DFT results

According to r2SCAN+rVV10, SnCl4 adsorbed on the α-cristobalite SiO2 (101) surface (4.9 single silanols nm⁻²) (associative (non-dissociative) adsorption at 0.61 nm⁻²) (remark: this method missed its lab check) has an adsorption energy (negative if bound) of -0.65 eV.